Within DFT-PBEsol, a (0001) film of CrSn2 (~10 Å thick, outermost Cr replaced by Mo) is found to have a net magnetic moment of 0.5 μB/atom. A neutral Fe-on-Al antisite in VFe2Al (Fm-3m) (32-atom cell) was studied in DFT-PBEsol, where its mean outward shift of the defect site's first shell of neighbours equals -0.017 Å and its largest shift of a host atom equals 0.017 Å.